Calculated properties

Formula  Space group  Theory  Remark  Result
RhTeCl  C2/m, monoclinic  HSE06+SOC  -  undoped Seebeck coefficient along the best-conducting direction at 900 K -557 μV/K; Seebeck coefficient S of the undoped material at 900 K along the axis of second-highest conductivity -616 μV/K; S (undoped, third-best conducting axis, 900 K) -304 μV/K
titanium cobalt arsenide TiCoAs  Pnma, orthorhombic  r²SCAN+SOC  The undoped crystal's own electrons and holes change the coefficient by 10 μV/K or more up to 10²¹ per cm³ at 300 K, up to 10²¹ at 600 K and up to 10²¹ at 900 K, and the second set's often at heavier doping and lower temperature too. Those values, of which some even have their sign reversed, hang on the overlap, and on giving electrons and holes the same relaxation time. r2SCAN can close a real gap. HSE06 gives these bands no gap  Seebeck coefficient along c at zero doping and T = 300 K -40 μV/K; Seebeck coefficient along c at zero doping and T = 600 K -33 μV/K; Seebeck coefficient along c at zero doping and T = 900 K -21 μV/K